formula & functional & remark & base-10 logarithm of the forward reaction rate constant in s⁻¹ at 200 °C & base-10 logarithm of the forward reaction rate constant in s⁻¹ at 300 °C & base-10 logarithm of the forward reaction rate constant in s⁻¹ at 400 °C \\
\hline
CNH$_{2}$(a) → NH$_{2}$(a) + C(a), CoSi$_{2}$(111), Si termination & harmonic transition-state theory on optB88-vdW//rev-vdW-DF2 & the same calculation in rev-vdW-DF2 missed its lab check on barriers & -2.4 & 0.3 & 2.2 \\